Simulation summary

compound & system & functional & remark & result \\
\hline
Br_S-doped HfS$_2$ (P-3m1) at 5.56% site fraction, 1.7×10²¹ Br/cm³ & layered bulk, periodic dopants (q = 0), undoped r2SCAN+rVV10 cell, w/o SOC & HSE06 on r²SCAN+rVV10 geometries & not checked against measurements & Fermi level relative to the conduction band minimum in the rigid-band model of the undoped host with the same number of electrons 0.187 eV; DOS(E$_F$) of the pristine host under equivalent rigid-band electron doping 1.5e+22 per eV per cm³ \\
Sb-doped In$_2$O$_3$ (Ia-3, 4.8×10²⁰ cm⁻³, 1.56% of In sites substituted) & dopants: neutral and periodic, site neighbors: 6 O, lattice: undoped r2SCAN, SOC: off & TASK on r²SCAN geometries & not checked against measurements; the Fermi level is uncertain & height of the Fermi level above the conduction band bottom 1.085 eV \\
SnO2 (P42/mnm) with I on 1.04% of the O sites (5.7×10²⁰ cm⁻³) & periodic array of neutral dopants, at the undoped r2SCAN lattice, site symmetry m, no spin-orbit coupling & DFT-r2SCAN & not checked against measurements; another form is close in energy, and other methods may prefer it & Fermi level relative to the conduction band minimum in the rigid-band model of the undoped host with the same number of electrons 0.899 eV; DOS(E$_F$) of the pristine host under equivalent rigid-band electron doping 1.2e+21 per eV per cm³ \\
Ge-doped AlP (F-43m, 7.6×10²⁰ cm⁻³, 3.12% of Al sites substituted) & periodically repeated neutral dopants, lattice constants fixed at the undoped r2SCAN values, no SOC & LAK on r²SCAN geometries & not checked against measurements; dopant states pin the Fermi level, so the carrier count is an estimate & Fermi level relative to the conduction band minimum in the rigid-band model of the undoped host with the same number of electrons 0.137 eV; DOS(E$_F$) of the pristine host under equivalent rigid-band electron doping 2.1e+21 per eV per cm³ \\
ZnSe (F-43m) at 6.25% I occupancy of the Se site (1.4×10²¹ I atoms per cm³) & periodically repeated neutral dopants, lattice constants fixed at the undoped r2SCAN values, no SOC & TASK on r²SCAN geometries & not checked against measurements; the sampled k-points may miss some valleys & E$_F$ − E$_C$ (undoped host with the same number of electrons in jellium) 1.226 eV \\
cubic BN (F-43m) with Se on 6.25% of the N sites (5.3×10²¹ cm⁻³) & periodic array of neutral dopants, at the undoped r2SCAN lattice, no spin-orbit coupling & LAK on r²SCAN geometries & not checked against measurements & E$_F$ − E$_C$ (undoped host with the same number of electrons in jellium) 1.112 eV \\
InN (P63mc) with Se on 2.78% of the N sites (8.9×10²⁰ cm⁻³) & periodic array of neutral dopants, at the undoped r2SCAN lattice, no spin-orbit coupling & HSE06 on r²SCAN geometries & not checked against measurements & Fermi level relative to the conduction band minimum in the rigid-band model of the undoped host with the same number of electrons 1.563 eV; DOS(E$_F$) of the pristine host under equivalent rigid-band electron doping 1.5e+21 per eV per cm³ \\
rutile GeO2 (P42/mnm) with Cl on 3.12% of the O sites (2.2×10²¹ cm⁻³) & periodic array of neutral dopants, at the undoped r2SCAN lattice, no spin-orbit coupling & LAK on r²SCAN geometries & not checked against measurements & E$_F$ − E$_C$ (undoped host with the same number of electrons in jellium) 1.550 eV \\
Cl-doped ZnSe (F-43m, 6.9×10²⁰ cm⁻³, 3.12% of Se sites substituted) & periodically repeated neutral dopants, lattice constants fixed at the undoped r2SCAN values, no SOC & LAK on r²SCAN geometries & not checked against measurements & Fermi level relative to the conduction band minimum in the rigid-band model of the undoped host with the same number of electrons 1.073 eV; DOS(E$_F$) of the pristine host under equivalent rigid-band electron doping 2.2e+21 per eV per cm³ \\
V-doped ZnO (P63mc, 2.78% of Zn sites substituted, 1.2×10²¹ cm⁻³) & periodically repeated neutral dopants, lattice constants fixed at the undoped r2SCAN values, no SOC & DFT-r2SCAN & not checked against measurements & E$_F$ − E$_C$ (undoped host with the same number of electrons in jellium) 1.222 eV \\
GaP (F-43m) with Te on 3.12% of the P sites (7.7×10²⁰ cm⁻³) & periodic array of neutral dopants, at the undoped r2SCAN lattice, no spin-orbit coupling & DFT-r2SCAN & not checked against measurements & Fermi level relative to the conduction band minimum in the rigid-band model of the undoped host with the same number of electrons 0.215 eV; DOS(E$_F$) of the pristine host under equivalent rigid-band electron doping 6.6e+21 per eV per cm³ \\
S-doped InSb (F-43m, 4.5×10²⁰ cm⁻³, 3.12% of Sb sites substituted) & periodically arranged neutral impurities, cell dimensions from r2SCAN+rVV10 for the undoped crystal, no spin-orbit interaction & HSE06 on r²SCAN geometries & not checked against measurements; the sampled k-points may miss some valleys & E$_F$ − E$_C$ (undoped host with the same number of electrons in jellium) 0.973 eV \\
ZnO:Bi (P6_3mc, N_Bi = 5.9×10²⁰ cm⁻³, substitutional on 1.39% of the Zn sublattice) & periodically repeated neutral dopants, lattice constants fixed at the undoped r2SCAN values, no SOC & DFT-r2SCAN & not checked against measurements & E$_F$ − E$_C$ (undoped host with the same number of electrons in jellium) 0.872 eV \\
R3m phase of InGaZnO$_4$ with zirconium impurities occupying 4% of the indium lattice sites (4.9×10²⁰ per cm³) & ordered uncharged dopants in a crystal with separate gallium and zinc layers, r2SCAN-optimized lattice of the undoped material, spin-orbit effects ignored & LAK on r²SCAN geometries & not checked against measurements & Fermi level relative to the conduction band minimum in the rigid-band model of the undoped host with the same number of electrons 0.762 eV; DOS(E$_F$) of the pristine host under equivalent rigid-band electron doping 1.2e+21 per eV per cm³ \\
cubic SrTiO$_3$ (Pm-3m) with Y/(Y+Sr) = 6.25% (1.0×10²¹ cm⁻³) & periodically repeated neutral dopants, lattice constants fixed at the undoped r2SCAN values, no SOC & HSE06 on r²SCAN geometries & not checked against measurements; forms that distort the whole host were lower & Fermi level relative to the conduction band minimum in the rigid-band model of the undoped host with the same number of electrons 0.167 eV; DOS(E$_F$) of the pristine host under equivalent rigid-band electron doping 1.1e+22 per eV per cm³ \\
Pmc21 MgZnO$_2$ doped with 2.6×10^21 cm^-3 In on Mg sites (12.5% substitution) & ordered alloy, neutral dopants in a periodic supercell, undoped r2SCAN lattice parameters, without SOC & LAK on r²SCAN geometries & not checked against measurements & E$_F$ − E$_C$ (undoped host with the same number of electrons in jellium) 1.561 eV \\
cubic SrTiO$_3$ (Pm-3m) with Y/(Y+Sr) = 12.5% (2.1×10²¹ cm⁻³) & periodically repeated neutral dopants, lattice constants fixed at the undoped r2SCAN values, no SOC & TASK on r²SCAN geometries & not checked against measurements; forms that distort the whole host were lower & height of the Fermi level above the conduction band bottom 0.212 eV \\
Zn$_2$SnO$_4$ (P$_{4122}$), with 25% of Sn replaced by Sb (3.1 × 10^21 cm^-3) & periodically repeated neutral dopants, lattice constants fixed at the undoped r2SCAN values, no SOC & DFT-r2SCAN & not checked against measurements & E$_F$ − E$_C$ (undoped host with the same number of electrons in jellium) 1.935 eV \\
Sn-doped BP (F-43m, 6.7×10²⁰ cm⁻³, 1.56% of B sites substituted) & periodically repeated neutral dopants, lattice constants fixed at the undoped r2SCAN values, no SOC & LAK on r²SCAN geometries & not checked against measurements & Fermi level relative to the conduction band minimum in the rigid-band model of the undoped host with the same number of electrons 0.188 eV; DOS(E$_F$) of the pristine host under equivalent rigid-band electron doping 5.4e+21 per eV per cm³ \\
wurtzite CdSe (P63mc) with Al on 1.39% of the Cd sites (2.4×10²⁰ cm⁻³) & periodic array of neutral dopants, at the undoped r2SCAN+rVV10 lattice, no spin-orbit coupling & LAK on r²SCAN geometries & not checked against measurements & Fermi level relative to the conduction band minimum in the rigid-band model of the undoped host with the same number of electrons 0.740 eV; DOS(E$_F$) of the pristine host under equivalent rigid-band electron doping 6.9e+20 per eV per cm³ \\
HfS2 (P-3m1) with Ta on 11.1% of the Hf sites (1.7×10²¹ cm⁻³) & bulk layered crystal, periodic array of neutral dopants, at the undoped r2SCAN+rVV10 lattice, no spin-orbit coupling & r²SCAN on r²SCAN+rVV10 geometries & not checked against measurements & Fermi level relative to the conduction band minimum in the rigid-band model of the undoped host with the same number of electrons 0.186 eV; DOS(E$_F$) of the pristine host under equivalent rigid-band electron doping 1.6e+22 per eV per cm³ \\
R3m phase of InGaZnO$_4$ with fluorine impurities occupying 1% of the oxygen lattice sites (4.9×10²⁰ per cm³) & Ga/Zn layer-ordered crystal, charge-neutral dopants repeated periodically, Ga_1Zn_3-coordinated site of symmetry 3m, cell at the pristine-host r2SCAN lattice, spin-orbit omitted & DFT-r2SCAN & not checked against measurements; another form is close in energy, and other methods may prefer it & E$_F$ − E$_C$ (undoped host with the same number of electrons in jellium) 0.789 eV \\
BAs (F-43m) with Sn on 6.25% of the B sites (2.3×10²¹ cm⁻³) & periodic array of neutral dopants, at the undoped r2SCAN lattice, no spin-orbit coupling & DFT-r2SCAN & not checked against measurements & Fermi level relative to the conduction band minimum in the rigid-band model of the undoped host with the same number of electrons 0.440 eV; DOS(E$_F$) of the pristine host under equivalent rigid-band electron doping 9.4e+21 per eV per cm³ \\
MgZnO2 (Pmc21) with Si on 6.25% of the Mg sites (1.3×10²¹ cm⁻³) & ordered alloy, periodic array of neutral dopants, at the undoped r2SCAN lattice, no spin-orbit coupling & LAK on r²SCAN geometries & not checked against measurements & Fermi level relative to the conduction band minimum in the rigid-band model of the undoped host with the same number of electrons 1.553 eV; DOS(E$_F$) of the pristine host under equivalent rigid-band electron doping 3.4e+21 per eV per cm³ \\
P4̅m2 InAlP$_2$ with Te at 3.4×10²⁰ cm⁻³ on 1.56% of P sites & ordered alloy, neutral dopants in a periodic supercell, undoped r2SCAN lattice parameters, without SOC & DFT-r2SCAN & not checked against measurements; the sampled k-points may miss some valleys & height of the Fermi level above the conduction band bottom 0.177 eV \\
InAlP$_2$ (space group P-4m2) with 12.5% of the Al atoms replaced by Si (1.4×10²¹ cm⁻³) & ordered alloy, neutral dopants in a periodic supercell, undoped r2SCAN lattice parameters, without SOC & HSE06 on r²SCAN geometries & not checked against measurements & Fermi level relative to the conduction band minimum in the rigid-band model of the undoped host with the same number of electrons 0.415 eV; DOS(E$_F$) of the pristine host under equivalent rigid-band electron doping 6.9e+21 per eV per cm³ \\
AlP (F-43m) at 6.25% Se occupancy of the P site (1.5×10²¹ Se atoms per cm³) & periodically repeated neutral dopants, lattice constants fixed at the undoped r2SCAN values, no SOC & HSE06 on r²SCAN geometries & not checked against measurements & height of the Fermi level above the conduction band bottom 0.514 eV \\
ZnTe (F-43m) at 6.25% I occupancy of the Te site (1.1×10²¹ I atoms per cm³) & periodically arranged neutral impurities, cell dimensions from r2SCAN+rVV10 for the undoped crystal, no spin-orbit interaction & DFT-r2SCAN & not checked against measurements; the sampled k-points may miss some valleys & E$_F$ − E$_C$ (undoped host with the same number of electrons in jellium) 0.689 eV \\
Si-doped BP (F-43m, 6.7×10²⁰ cm⁻³, 1.56% of B sites substituted) & periodically repeated neutral dopants, lattice constants fixed at the undoped r2SCAN values, no SOC & DFT-r2SCAN & not checked against measurements & height of the Fermi level above the conduction band bottom 0.190 eV \\
Pmc21 MgZnO$_2$ doped with 1.3×10^21 cm^-3 Sb on Zn sites (6.25% substitution) & ordered (non-random) alloy, ordered array of neutral dopants, undoped-host r2SCAN cell, site point group Cs, SOC off & TASK on r²SCAN geometries & not checked against measurements; another form is close in energy, and other methods may prefer it; dopant states pin the Fermi level, so the carrier count is an estimate & Fermi level relative to the conduction band minimum in the rigid-band model of the undoped host with the same number of electrons 0.695 eV; DOS(E$_F$) of the pristine host under equivalent rigid-band electron doping 1.7e+21 per eV per cm³ \\
rutile GeO$_2$ (P42/mnm) doped with Sb on 6.25% of the Ge sites (2.2×10²¹ cm⁻³) & periodically repeated neutral dopants, lattice constants fixed at the undoped r2SCAN values, no SOC & DFT-r2SCAN & not checked against measurements & E$_F$ − E$_C$ (undoped host with the same number of electrons in jellium) 1.572 eV \\
Pmc21 MgZnO$_2$ doped with 2.6×10^21 cm^-3 Ga on Zn sites (12.5% substitution) & ordered alloy, neutral dopants in a periodic supercell, undoped r2SCAN lattice parameters, without SOC & LAK on r²SCAN geometries & not checked against measurements & Fermi level relative to the conduction band minimum in the rigid-band model of the undoped host with the same number of electrons 1.553 eV; DOS(E$_F$) of the pristine host under equivalent rigid-band electron doping 3.4e+21 per eV per cm³ \\